Simulation summary

We ran RPBE-D3//r²SCAN+rVV10 on NMe3 adsorbed on Si(111), with one H on each top Si atom (molecular adsorption, coverage 0.87 nm⁻²) (remark: not checked against measurements) and found that its adsorption energy, defined as E(adsorbate/surface) − E(surface) − E(free adsorbate) is -0.29 eV.
When an O atom (neighbours Ga at 1.82 Å (which has 4 O), Zn at 1.94 Å (4 O), In at 2.16 Å (3 O); 3.03 Å from the defect) at an O vacancy (charge +1; the missing O was bonded to 2 In and 1 Zn; nearest metals In at 2.1 Å, Zn at 2.4 Å, Zn at 2.8 Å, Zn at 3.7 Å and Ga at 4.0 Å) in low-density amorphous InGaZnO4 (4.75 g/cm³) is calculated with HSE06 on r²SCAN geometries (remark: not checked against measurements; a learned potential made the glass; this form is never the stable one in HSE06), the isotropic hyperfine interaction constant of the ¹⁷O nucleus is -93.0 MHz, the principal value of A(¹⁷O) with the smallest magnitude is -79.0 MHz, the intermediate-magnitude principal value of the ¹⁷O hyperfine tensor is -80.0 MHz and the ¹⁷O hyperfine principal value (largest in magnitude) is -118 MHz.
When InAlP2 (P-4m2) with a substitutional Si concentration of 3.4×10²⁰/cm³ (3.12% of Al lattice sites) (neutral dopants arranged periodically in an ordered alloy, fixed undoped r2SCAN cell, without spin-orbit interaction) is calculated with LAK on r²SCAN geometries (remark: not checked against measurements), the ε_F − ε_c for rigid undoped-host bands at matched electron concentration is 0.172 eV and the rigid-band density of states at the Fermi level of the undoped host at the same electron concentration is 3.7e+21 per eV per cm³.
We ran HISS on the (V_O–C_Al) defect complex in alpha-alumina (total magnetization (μB): 0 for q = +1, 1 for q = 0, metastable minimum for q = +1) (remark: it has rearranged away from the named sites; one charge is never the lowest (negative U); such barriers missed their lab check, and real ones can be far lower) and found that its classical thermal barrier for electron capture from the 1D configuration-coordinate model, starting charge state +1 is 1.40 eV, its Marcus barrier for electron capture in charge state +1 is 1.18 eV, its classical hole capture barrier at charge 0 from the configuration coordinate diagram is 1.09 eV and its non-radiative hole-capture barrier by Marcus theory, starting from charge state 0 is 0.95 eV.
When a Ga atom (bonded to 5 O; to 4 O without the defect; 2.80 Å from the defect) at an O vacancy holding two H (charge 0; as two H on metals; the missing O was bonded to 2 In and 2 Ga; nearest metals In at 1.9 Å, Ga at 2.1 Å, In at 2.1 Å, Ga at 2.9 Å and Ga at 3.4 Å) in amorphous InGaO_x (In/Ga = 2/1) is calculated with LAK on r²SCAN geometries (remark: such values missed their lab check; a learned potential made the glass; includes a lasting rearrangement of the glass), the ⁷¹Ga quadrupole coupling constant (C_Q) is 29.8 MHz.
We ran PW6B95-D3(BJ)//ωB97X-D3(BJ) on the homogeneous gas-phase protolytic reaction between Ta(CH3O)I4 and CH3OH producing Ta(CH3O)2I3 and HI (remark: the same calculation in ωB97M-V missed its lab check on transition metals' reaction enthalpies) and found that its 298 K reaction enthalpy is -42.6 kJ mol⁻¹.
We ran r²SCAN ΔSCF on r²SCAN+rVV10 geometries on an Al atom (bonded to O and 2 C, and to N of the surface) of intact adsorbed AlMe2(OiPr) on clean c-TaN(100) with a distorted structure (adsorbate coverage of 0.65 per nm²) (remark: not checked against measurements; the thin slab distorts; the surface is metastable, as it has a lower form; the slab is probably too thin, so it may be 0.4 eV off) and found that its core-level Al 2p3/2 binding-energy shift (relative to Al bonded to O and 2 C in gaseous AlMe2(OiPr), after adding the adsorbate-free surface's work function) is -2.06 eV, its initial-state part of the Al 2p3/2 shift (relative to Al bonded to O and 2 C in gaseous AlMe2(OiPr), after adding the adsorbate-free surface's work function) is 0.17 eV and its final-state (screening) part of the Al 2p3/2 shift (relative to Al bonded to O and 2 C in gaseous AlMe2(OiPr), after adding the adsorbate-free surface's work function) is -2.23 eV.
We ran rev-vdW-DF2 on the reaction HCOOH* → CHOH* + O* on Ru(0001) precovered with 1.3 dmbd per nm² (1.59 nm² cell, dmbd: 2,3-dimethylbutadiene) and found that its O–C distance in the transition state, breaking bond is 1.78 Å, its absolute value of the transition-state imaginary frequency, frozen slab is 286 cm⁻¹, its net adsorbate charge at the transition state from Bader analysis is -0.71 e and its ZPVE correction to the forward barrier height is -0.03 eV.